Task: estimate the HISS result for interstitial H near SiO2 on polar GaN faces (2.2 Å inside GaN from interface 2, where its N face (000-1) meets SiO2, charge +1 geometry bonded to 1 N, charge -1 geometry bonded to 3 Ga) (remark: one site in one model; one charge is only metastable; the same calculation in HSE06 missed its lab check).
Answer: thermodynamic charge transition level ε(+1/0) referenced to the GaN valence band maximum 4.92 eV

Task: estimate the HSE result for an O interstitial near where Al2O3 meets the (0001) face of GaN (3.1 Å into the amorphous Al2O3 from interface 1, the Ga face, (0001), of GaN against Al2O3, bonded to 2 Al + 1 O at charge 0, bonded to 3 Al at charge -2) (remark: one site in one model; a metastable level; this method missed its lab check).
Answer: thermodynamic charge transition level ε(0/-1) referenced to the GaN valence band maximum 1.29 eV, Ec − E(0/-1), GaN 1.92 eV, ε(0/-1) − E_VBM, a-Al2O3 2.04 eV, depth of the (0/-1) defect level below the conduction band edge of amorphous Al2O3 3.40 eV, thermodynamic charge transition level ε(-1/-2) referenced to the GaN valence band maximum 0.79 eV and Ec − E(-1/-2), GaN 2.42 eV

Task: estimate the TASK result for H_i near the interface of Al0.25Ga0.75N grown pseudomorphically on GaN(0001) (5.3 Å from interface 1 on the GaN side, Ga-polar GaN(0001)/Al0.25Ga0.75N, bound to 1 N in the +1 charge state and 3 Ga in the -1 state) (remark: one site in one model; a metastable level in HSE06; the same calculation in HSE06 missed its lab check).
Answer: thermodynamic charge transition level ε(0/-1) referenced to the GaN valence band maximum 1.47 eV